Calculations on a silicon dopant on a tin site (Si(Sn)) in monoclinic Ag2Sn intermetallic (space group C2/m) (1 out of 12) with LDA yield a N(E) within ~0.4 eV of EF of 0.328 states/eV per atom.

With PBEsol, we obtain for a platinum dopant on a copper site (Pt(Cu)) (site 4 of 4) in tetragonal Ag3Cu2 intermetallic (space group P4mm) (1 out of 16) a N(E) within ~0.4 eV of EF of 0.292 states/eV per atom.

Calculations on WC-type tantalum nitride with SOGGA yield a N(E) within ~0.4 eV of EF of 0.063 states/eV per atom.

With vdW-DF3-opt1, we obtain for hexagonal Rh3Pt intermetallic (space group P63/mmc) a N(E) within ~0.4 eV of EF of 1.806 states/eV per atom.

With HSEsol, we obtain for the neutral sulfur vacancy (V(S)) (6-fold site) in tetragonal La6YS8 (lanthanum yttrium sulfide) (space group I4/mmm) (simulation box of 30 atoms) a N(E) within ~0.4 eV of EF of 0.317 states/eV per atom.

Calculations on Mg5Pd4Sn (space group P4/mmm) with r2SCAN yield a N(E) within ~0.4 eV of EF of 0.288 states/eV per atom.

With PBEsol, we obtain for tetragonal Hf4CN (space group I41md) a N(E) within ~0.4 eV of EF of 0.490 states/eV per atom.

Calculations on hexagonal Nb4InGaB2 (niobium indium gallium boride) (space group P-6m2) with vdW-DF-cx yield a N(E) within ~0.4 eV of EF of 0.339 states/eV per atom.

With r2SCAN, we obtain for Au substituting for Pt (10-fold site) in Pt3Si (space group Pnma) (8.33% Au) a N(E) within ~0.4 eV of EF of 0.313 states/eV per atom.

With r2SCAN+SOC, we obtain for a neutral tin-on-zirconium antisite defect (Sn(Zr)) in cubic Zr6AuSn intermetallic (space group Pm-3) (simulation box of 32 atoms) a N(E) within ~0.4 eV of EF of 0.864 states/eV per atom.

With HSE06, we obtain for Zr substituting for Ti in TiIrGe (space group P63/mmc) (1 in 12) a N(E) within ~0.4 eV of EF of 0.449 states/eV per atom.

Calculations on a tin dopant on a germanium site (Sn(Ge)) (site 1 of 2) in monoclinic IrPd3Ge2Si2 (space group Pm) (1 out of 8) with r2SCAN yield a N(E) within ~0.4 eV of EF of 0.242 states/eV per atom.